GGA-PBE predicts that the (0001) surface plane of hcp Rh in No. 194 (thickness t = 11.0 Å) has a surface energy of 1.94 J/m2.
GGA-PBEsol gives the (11-20) surface plane of rhombohedral CSi3 in No. 160 (thickness t = 10.0 Å) a surface energy of 0.97 J/m2.
PET-OMat-S (machine-learned potential) predicts that the (110) surface plane of tetragonal NaScHgCd in No. 99 (thickness t = 9.8 Å) has a surface energy of 0.60 J/m2.
GGA-PBE predicts that the (010) surface plane of orthorhombic In3AsSb2 in No. 44 (thickness t = 6.8 Å) has a surface energy of 0.39 J/m2.
rev-vdW-DF2 gives the (001) surface plane of scheelite-type PbMoO4 (thickness t = 15.4 Å) (remark: doubtful: it includes the strain energy of another functional's geometry) a surface energy of 0.42 J/m2.
LDA gives the (101) surface plane of beta-Cu2HgI4 (thickness t = 16.7 Å) (remark: doubtful: it includes the strain energy of another functional's geometry) a surface energy of 0.17 J/m2.
LDA+SOC predicts that the (100) surface plane of tetragonal LaRhGe3 in No. 107 (thickness t = 4.4 Å) (remark: doubtful: it includes the strain energy of another functional's geometry) has a surface energy of 1.28 J/m2.
GGA-PBEsol predicts that the (110) surface plane of L10 NiPt in No. 123 (thickness t = 7.6 Å) has a surface energy of 2.45 J/m2.
LDA predicts that the (100) surface plane of orthorhombic HInO2 in No. 31 (thickness t = 4.9 Å) has a surface energy of 1.57 J/m2.
LDA gives the (001) surface of Mn in Fm-3m (7.0 Å film) (remark: doubtful: it includes the strain energy of another functional's geometry) a surface energy of 3.93 J/m2.
LDA predicts that the (101) surface plane of tetragonal CuO in No. 131 (thickness t = 7.7 Å) (remark: doubtful: it includes the strain energy of another functional's geometry) has a surface energy of 1.00 J/m2.
GGA-PBE gives the (11-20) surface plane of trigonal Ga2AlN3 in No. 156 (thickness t = 6.4 Å) a surface energy of 1.85 J/m2.
PBEsol+D3(BJ) predicts that the (110) surface of Sr2InPO6 in Fm-3m (10.9 Å film) (remark: doubtful: it includes the strain energy of another functional's geometry) has a surface energy of 2.09 J/m2.
GGA-PBE gives the (001) surface plane of B1 LuS (thickness t = 8.0 Å) (remark: doubtful: it includes the strain energy of another functional's geometry) a surface energy of 0.48 J/m2.
r2SCAN+SOC predicts that the (110) surface plane of tetragonal HfPdBi in No. 107 (thickness t = 14.3 Å) (remark: doubtful: it includes the strain energy of another functional's geometry) has a surface energy of 1.01 J/m2.
LDA gives the (11-20) surface plane of trigonal Al3BiAsSb in No. 156 (thickness t = 8.6 Å) (remark: doubtful: it includes the strain energy of another functional's geometry) a surface energy of 0.60 J/m2.
BLYP gives the (010) surface plane of monoclinic MgV2O6 in No. 12 (thickness t = 3.5 Å) (remark: doubtful: it includes the strain energy of another functional's geometry) a surface energy of 0.26 J/m2.
PET-MAD-S 1.6 (machine-learned potential) gives the (010) surface plane of M'-type YTaO4 (thickness t = 5.5 Å) a surface energy of 0.80 J/m2.
GGA-PBEsol gives the (100) surface of GeSi2C2Sn in Imm2 (9.3 Å film) a surface energy of 1.68 J/m2.
PET-OMat-S (machine-learned potential) gives the (001) surface plane of cubic Li in No. 225 (thickness t = 8.6 Å) a surface energy of 0.44 J/m2.
SevenNet-l3i5 (machine-learned potential) predicts that the (100) surface plane of rutile VO2 (thickness t = 4.5 Å) has a surface energy of 0.86 J/m2.
GGA-PBE gives the (010) surface plane of orthorhombic Ta2WCN2 in No. 38 (thickness t = 9.2 Å) a surface energy of 3.22 J/m2.
GGA-PBEsol gives the (100) surface plane of tetragonal GeSc2Te4 in No. 119 (thickness t = 14.6 Å) a surface energy of 0.34 J/m2.
GGA-PBEsol gives the (001) surface plane of orthorhombic BaSi in No. 63 (thickness t = 22.5 Å) a surface energy of 0.59 J/m2.
GGA-PBEsol gives the (010) surface plane of monoclinic In2SnSiO7 in No. 8 (thickness t = 8.9 Å) a surface energy of 1.03 J/m2.
GGA-PBE predicts that the (110) surface of TiAl4 in C2/m (9.0 Å film) has a surface energy of 1.28 J/m2.
PW91 predicts that the (111) surface plane of L12-ordered Au3Cu (thickness t = 4.6 Å) (remark: doubtful: it includes the strain energy of another functional's geometry) has a surface energy of 0.65 J/m2.
GGA-PBEsol gives the (010) surface plane of monoclinic TiGeSi in No. 15 (thickness t = 8.3 Å) (remark: doubtful: it includes the strain energy of another functional's geometry) a surface energy of 1.69 J/m2.
optB88-vdW predicts that the (001) surface plane of orthorhombic HfNbN2 in No. 59 (thickness t = 10.5 Å) (remark: doubtful: it includes the strain energy of another functional's geometry) has a surface energy of 2.48 J/m2.
PW91 predicts that the (001) surface of W4GaS8 in F-43m (9.8 Å film) (remark: doubtful: it includes the strain energy of another functional's geometry) has a surface energy of 0.40 J/m2.
r²SCAN gives the (010) surface plane of orthorhombic WGeSi in No. 65 (thickness t = 16.2 Å) (remark: doubtful: it includes the strain energy of another functional's geometry) a surface energy of 1.92 J/m2.
LDA predicts that the (100) surface of Ag3Sn in Pmmn (7.1 Å film) has a surface energy of 0.89 J/m2.